First-principles data

free-standing monolayer 1H-MoS2 with a 21.8°, S-S-bonded 5-7 tilt boundary and one adsorbed Rh atom by RPBE on r2SCAN+rVV10 geometries (remark: the same calculation in r2SCAN+rVV10 missed its lab check) → adsorption energy at the most stable site, relative to the isolated atom (positive = bound) 5.27 eV, relative energy of the permeation transition state (reference: isolated atom) -3.56 eV, energy relative to an adatom on the pristine sheet at its deepest site -2.91 eV, energy difference between the penetration transition state and an adatom on the pristine sheet, positive if the transition state is higher -1.21 eV
the reactant complex of the gas-phase ligand exchange MoOCl4 + AlH3 → MoH(O)Cl3 + AlH2Cl, singlet by ωB97X-D3(BJ) → Al-Cl internuclear distance for the bond formed in going from reactants to products 3.43 Å, bond order (Mayer) of the Al–Cl bond formed on going from reactants to products 0.00
gaseous SBr2⁺, doublet, cation of: sulfur dibromide by ωB97X-D3(BJ) → S–Br interatomic distance (central atom to ligand) 2.087 Å, bond angle ∠(Br–S–Br) 107 degrees
amorphous HfO2 with 6.7×10¹⁴ OH/cm², reaction [C4H9S]* + MoCl5 → Cl* + [C4H9S]MoCl4 at a full inhibitor layer of butanethiol (bound by BuSH + OH* → C4H9S* + H2O; 3.3 per nm²), supercell area 1.19 nm², p_gas = 10 Pa by transition-state theory on rev-vdW-DF2//r2SCAN+rVV10 (remark: not checked against measurements; an unconfirmed saddle; in the adsorbed product the ligand only bridges to the surface; one patch of a glass that a learned potential made; with estimated vibrations) → log10 of the back-reaction rate constant in s⁻¹ at 400 °C 8.6
gas-phase reaction InMe2(OMe) → InHMe2 + HCHO by transition-state theory on r2SCAN-D4//PBE0-D3(BJ) (remark: not checked against measurements; the saddle lies below the separated products) → log10 k∞ (s⁻¹) at 200 °C -0.1, log10 k∞ (s⁻¹) at 300 °C 2.2, log10 k∞ (s⁻¹) at 400 °C 3.8
atomic Cl adsorbed on amorphous SiO2 with 2.1 OSiMe3 and 2.1 OH per nm², adsorbate surface density 0.69 × 10¹⁸ m⁻² by r2SCAN+rVV10 (remark: not checked against measurements; distant slab atoms move, so it may depend on the cell's size; one small patch, and a learned potential made the glass; the surface is metastable, as it has a lower form; at best metastable, as a reacted form is lower in r2SCAN+rVV10) → adsorption energy (negative if bound) -0.58 eV, binding energy relative to ½ Cl2 (negative = more stable than ½ Cl2) 0.73 eV
SrZrO3 with the perovskite structure, (111) epilayer, in-plane strain +2%, space group P21/c, pseudocubic a ≤ b ≤ c, monodomain, strain clamped, T = 0 K by DFT (LDA) (remark: not checked against measurements) → large-signal out-of-plane permittivity over ±1 MV/cm 33.8, induced out-of-plane polarisation at a field of 1 MV/cm 2.90 μC/cm², capacitive energy density at 1 MV/cm (E ⊥ film plane) 1.47 J/cm³
CH3CH2C* dissociation to CH3CHC* + H* on the Al3Sc(111) surface exposing both Al and Sc by optB88-vdW//rev-vdW-DF2 (remark: not checked against measurements) → reaction energy relative to isolated adsorbed species, without coadsorbate interactions -0.30 eV
the reaction MoH2Cp2* → MoH2(cyclo[CCHCHCHCH])(Cp)* + H* on Si-terminated Mo3Si(110) by RPBE//rev-vdW-DF2 → TS energy vs. gas-phase reactant 0.53 eV
ZrO2, tetragonal, S.G. P42/nmc, epitaxially strained to the (001) plane of the polar phase at -3% biaxial strain, in its own lowest-energy orientation by HSE06 on r2SCAN+rVV10 geometries (remark: not checked against measurements) → energy of the highest filled state with respect to the polar Pca2_1 film's, with the anions as the alignment reference -0.13 eV, conduction band edge relative to that of the polar Pca21 film, with levels aligned at the anions 0.16 eV
GaN, Sb replacing Ga (SbGa), spin magnetic moments of 1 and 0 μB in charge states +1 and 0, respectively by DD-r2SCAN (remark: such values missed their lab check) → vertical photoionization energy for electron emission from charge state 0 2.13 eV, classical (Franck-Condon) emission energy for radiative hole capture at charge 0 1.56 eV
c-In2O3, F–F defect pair (F(i)–F(i)), charge -1, spin 1/2, about C1 symmetry, nucleus: In with 1 F at 2.16 Å and 6 O at 2.16 to 2.26 Å, 2.16 Å from the atom with the most spin by PBEsol on HSE06 geometries (remark: the isotropic part lacks core polarization) → A_iso(¹¹⁵In) -79.4 MHz, b(¹¹⁵In) (A∥ = a + 2b) -1.24 MHz
(In + F)-doped rutile TiO2 (8-f.u. cell, 1 Ti replaced with In, 1 O replaced with F), lowest-energy configuration found, relaxed at zero stress, space group Cm, ideal rutile axes a ≤ b, single domain, clamped, 0 K by r2SCAN+rVV10 with PBEsol's Born charges and ε∞ (remark: this method missed its lab check; undoped rutile TiO2 comes out much too soft) → dielectric constant along b between fields of ±1 MV/cm 131, induced polarisation along the b axis at 1 MV/cm, in the stiffer sense 11.23 μC/cm², charged energy density for a b-axis field of 1 MV/cm with the dielectrically stiffer polarity 5.31 J/cm³, induced polarization ΔP at E = 1 MV/cm in the more polarizable sense of b 11.73 μC/cm², volumetric capacitive energy density at 1 MV cm⁻¹ along b, for the field sign giving the larger induced polarization 5.41 J/cm³
transfer of one hydrogen atom from adsorbed HCHO to the Mo/N-terminated β-Mo2N(001) surface to leave adsorbed HCO by harmonic transition-state theory on r2SCAN+rVV10//rev-vdW-DF2 (remark: the same calculation in rev-vdW-DF2 missed its lab check on barriers) → log10 of the forward rate coefficient in s⁻¹ at 200 °C 9.6, log10 of the forward rate coefficient in s⁻¹ at 300 °C 10.2, log10 of the forward rate coefficient in s⁻¹ at 400 °C 10.7, base-10 logarithm of the per-site reverse rate constant in s⁻¹ at 300 °C and unit coverages 8.2, log10 of the reactive sticking coefficient at 300 °C 0.0
Si(001)-(2×1):H surface, band of the Si-H stretch of SiH bonded to three Si (2 modes per cell) at the reacting site after the step H* + H* → H2(g) (with one atom from each of two neighbouring top atoms that aren't dimerised (SiH-H and SiH-H); each site atom also has an outer H), cell covering 2.4 square nanometres by rev-vdW-DF2 (remark: the product may have lower forms) → intensity-weighted band center in the harmonic approximation 2081 cm-1
fcc Rh Σ3(111)[1-10] symmetrical tilt grain boundary with Cl solute, one impurity atom per 0.75 nm² by DFT-PBEsol (remark: only its sign in r2SCAN was checked against measurements) → effect of solute on work of separation, per solute atom, Rice-Wang (positive = cohesion-enhancing, negative = embrittling), without solute rearrangement to other surface sites -3.37 eV